Q: What does r2SCAN+rVV10, harmonic give for rhombohedral CdIn₃Sb₃Te (R3m) (element: Te)?
A: The RMS displacement of Te along one axis at 298 K (r2SCAN+rVV10) is 0.1237 Å.